DFT results

We ran r2SCAN on a slab of N-terminated rocksalt TaN(111) (7 atomic layers) sandwiched between two C11b MoSi2(110) electrodes (written from the bottom layer up, lattice-matched with 3:7:3 surface cells, strains up to 3.3%, close-packed rows misoriented by 19° at the lower interface and 19° at the upper) (remark: an idealized interface; a layer is distorted or partly rebuilt) and found that its interlayer distance between TaN and the upper MoSi2 is 2.99 Å, its min. N-Si interatomic distance, TaN/MoSi2 (top interface) is 3.09 Å, its min. N-Mo interatomic distance, TaN/MoSi2 (top interface) is 3.38 Å and its min. Ta-Si interatomic distance, TaN/MoSi2 (top interface) is 2.60 Å.